With r2SCAN+U+rVV10, we obtain for Tl2MoBr6 [I4/m] an electron DOS mass mde of 1.7 m0, a conduction band effective density of states Nc at 300 K of 5.3e+19 cm^-3, an energy separation to the next conduction band of the same spin of 1.48 eV, a hole eff. mass of 1.6 m0, a hole density-of-states effective mass of 2.4 m0 and a VB effective density of states at 300 K of 9.6e+19 cm^-3.